| compound | symmetry | case | method | remark | result |
|---|---|---|---|---|---|
| Si–N scission of a water-solvated silicon nitride cluster (SiF3-N(SiH3)2) by HF in combination with the H3O⁺ cation | - | 3 additional explicit water molecules, 1 M preassociated etchant, associative pathway | ωB97M-V/SMD//B3LYP-D4 | this method missed its lab check | reactant complex (RC) electronic energy relative to infinitely separated reactants -30.4 kJ/mol; ΔE_el(separated reactants → TS1, Si–F formation + H transfer) -25.9 kJ/mol; first-intermediate (adduct) electronic energy relative to the free reactants -55.6 kJ/mol; relative electronic energy of TS2 (H transfer, separated reactants as zero) -37.8 kJ/mol; electronic energy ΔE of intermediate 2 (adduct) referenced to the free reactants -69.8 kJ/mol; E_elec(TS3, Si–N cleavage) − ΣE_elec(isolated reactants) -48.6 kJ/mol |
| α-aluminium oxide | R-3c | yttrium–carbon complex (Y_Al–C_Al), charge +1, C1 symmetry, atom: the defect's C, with 3 O as neighbours | DFT-r2SCAN | - | highest single-atom vibrational wavenumber with all other atoms frozen 1255 1/cm; Einstein wavenumber along the intermediate principal axis (all other atoms fixed) 1239 1/cm; Einstein wavenumber along the softest principal axis (all other atoms fixed) 716 1/cm |
| a-InGaZnO (In:Ga:Zn = 2:1:1) | - | O atom (bonded to 3 In and 1 Zn at 2.06 to 2.22 Å), no defects, quench #7 | DFT-r2SCAN | such values missed their lab check; a learned potential made the glass | NQCC C_Q for ¹⁷O 2.95 MHz; asymmetry parameter η of the electric field gradient tensor 0.68 |
| wurtzite AlN with B on 16.7% of the cation sites, with the dopants filling whole columns along c | - | stress-free, Al40B8N48 cell, single domain | DFT-r2SCAN | not checked against measurements | e33 1.36 C/m²; e31 -0.50 C/m²; e15 -0.17 C/m²; e31,f -0.93 C/m² |